{"formula": "CrMnPt6", "sg": "P4/mmm", "case": "+2% biaxial strain in the (110) plane", "xc": "PBEsol+SOC", "magnetic moment per atom [Bohr magnetons per atom]": 0.85}
{"formula": "InRhCo2C", "sg": "P4/mmm", "case": "on the lattice of MgRhCo2C", "xc": "rSCAN", "magnetic moment per atom [Bohr magnetons per atom]": 0.49}
{"formula": "Ca2CeIr", "sg": "Cmcm", "xc": "HSE06", "magnetic moment per atom [Bohr magnetons per atom]": 0.26}
{"formula": "Mn₃Si₂Te₆", "sg": "P3̄1c, trigonal", "case": "at 3 GPa", "xc": "r2SCAN", "remark": "not the ground state", "magnetic moment per atom [Bohr magnetons per atom]": 1.08}
{"formula": "NpSi₃", "sg": "P4/mmm, tetragonal", "case": "+2.4% biaxial strain in the (001) plane, other dimensions held", "xc": "PBEsol", "magnetic moment per atom [Bohr magnetons per atom]": 0.00}
{"formula": "LiVC2O6", "sg": "R-3", "xc": "r2SCAN", "magnetic moment per atom [Bohr magnetons per atom]": 0.20}
{"formula": "MoCo3", "sg": "R-3m", "xc": "r2SCAN", "magnetic moment per atom [Bohr magnetons per atom]": 0.39}
{"formula": "Mn₃Au₅", "sg": "Cmmm, orthorhombic", "case": "at 6 GPa", "xc": "r²SCAN+rVV10", "magnetic moment per atom [Bohr magnetons per atom]": 1.63}
{"formula": "MoRh₃Co₂", "sg": "P6̄m2, hexagonal", "xc": "LDA", "magnetic moment per atom [Bohr magnetons per atom]": 0.68}
{"formula": "CuBa₂Fe₂N₃", "sg": "C2/c, monoclinic", "xc": "PBEsol", "magnetic moment per atom [Bohr magnetons per atom]": 0.00}
{"formula": "Heusler NbCo₂Sn", "xc": "PBEsol+SOC", "magnetic moment per atom [Bohr magnetons per atom]": 0.43, "measured": "saturation moment per atom 0.13 μB (L2_1)"}
{"formula": "CoPd₄Zn", "sg": "P4/mmm, tetragonal", "case": "at 3 GPa", "xc": "r2SCAN", "remark": "doubtful: the cell isn't fully relaxed", "magnetic moment per atom [Bohr magnetons per atom]": 0.48}
{"formula": "EuAu", "sg": "Cmcm, orthorhombic", "case": "+1.6% biaxial strain in the (001) plane, other dimensions held", "xc": "PBEsol", "magnetic moment per atom [Bohr magnetons per atom]": 3.56}
{"formula": "W₂MoVTe₈", "sg": "P3m1, trigonal", "case": "+1.5% biaxial strain in the (0001) plane", "xc": "MS0", "magnetic moment per atom [Bohr magnetons per atom]": 0.08}
{"formula": "KFeO₆Br", "sg": "P312, trigonal", "case": "at 5 GPa", "xc": "PBEsol+SOC", "magnetic moment per atom [Bohr magnetons per atom]": 0.22}
{"formula": "PbCuTiH₆", "sg": "F4̄3m, cubic", "xc": "AM05", "magnetic moment per atom [Bohr magnetons per atom]": 0.06}
{"formula": "Rh₂MnIn", "sg": "P4/mmm, tetragonal", "case": "spins parallel", "xc": "PBEsol+SOC", "magnetic moment per atom [Bohr magnetons per atom]": 1.08}
{"formula": "Zr₂Fe₃Co", "sg": "P6₃/mmc, hexagonal", "xc": "N12", "magnetic moment per atom [Bohr magnetons per atom]": 0.70}
{"formula": "U₂Pd₂Sn", "sg": "P4/mbm, tetragonal", "xc": "r2SCAN", "remark": "doubtful: the cell isn't fully relaxed", "magnetic moment per atom [Bohr magnetons per atom]": 1.07}
{"formula": "MgNi2O3", "sg": "C2/m", "xc": "HSE06", "remark": "doubtful: two programs disagree under PBEsol", "magnetic moment per atom [Bohr magnetons per atom]": 0.67}
{"formula": "Mn6PtAl", "sg": "Pm-3", "xc": "BLYP", "magnetic moment per atom [Bohr magnetons per atom]": 2.28}
{"formula": "Hf2FeN", "sg": "P63/mmc", "xc": "rVV10", "magnetic moment per atom [Bohr magnetons per atom]": 0.21}
{"formula": "FeAgO₄", "sg": "I4̄, tetragonal", "case": "+1.6% biaxial strain in the (100) plane, other dimensions held", "xc": "r2SCAN", "magnetic moment per atom [Bohr magnetons per atom]": 0.18}
{"formula": "UPt₂Si₂", "sg": "I4/mmm, tetragonal", "xc": "mBEEF", "magnetic moment per atom [Bohr magnetons per atom]": 0.00}
{"formula": "Ba4ZrTaRu2O12", "sg": "R-3m", "case": "+0.5% biaxial strain in the (0001) plane", "xc": "PBEsol", "magnetic moment per atom [Bohr magnetons per atom]": 0.15}
{"formula": "Nd2CuO4", "sg": "I4/mmm", "case": "at 6 GPa", "xc": "HSE06", "remark": "doubtful", "magnetic moment per atom [Bohr magnetons per atom]": 0.71}
{"formula": "Mg₆MnO₈", "sg": "Fm3̄m, cubic", "case": "+0.5% uniaxial strain along [001]", "xc": "r2SCAN", "magnetic moment per atom [Bohr magnetons per atom]": 0.20}
{"formula": "PuGe₂", "sg": "P6/mmm, hexagonal", "xc": "PBEsol+SOC", "remark": "not the ground state", "magnetic moment per atom [Bohr magnetons per atom]": 1.63}
{"formula": "Mn₃CuAl₄", "sg": "Pmmm, orthorhombic", "case": "+2.4% biaxial strain in the (001) plane", "xc": "PBEsol", "remark": "doubtful", "magnetic moment per atom [Bohr magnetons per atom]": 0.66}
{"formula": "Y₂FeC₂", "sg": "C2/m, monoclinic", "case": "spins ferromagnetic", "xc": "TM", "magnetic moment per atom [Bohr magnetons per atom]": 0.15}
{"formula": "Mn7Al2O6", "sg": "C2/m", "xc": "r²SCAN+rVV10", "magnetic moment per atom [Bohr magnetons per atom]": 1.83}
{"formula": "Mn₂Co₄AlSn", "sg": "R3̄m, rhombohedral", "case": "on the lattice of Mn2Co4AlGe", "xc": "HSE06", "magnetic moment per atom [Bohr magnetons per atom]": 1.70}